First-principles data

With r2SCAN meta-GGA, we obtain for a copper-on-aluminum substitution (Cu_{Al}) in rhombohedral perovskite AlLaO3 (in its lowest form at each charge) (remark: rough, as the host's stress is far from linear; not checked against measurements) a pressure coefficient of the energy separation from the VBM up to the (0/-1) level of 28 meV/GPa and a pressure coefficient of EC − ε(0/-1) of -34 meV/GPa.
Calculations on a zinc-on-silicon substitution (Zn_{Si}) in low quartz (SiO2) (in its lowest form at each charge) with HSEsol (remark: depends on the cell's size; not checked against measurements) yield a pressure coefficient of the energy separation from the VBM up to the (0/-1) level of -84 meV/GPa and a pressure coefficient of EC − ε(0/-1) of 188 meV/GPa.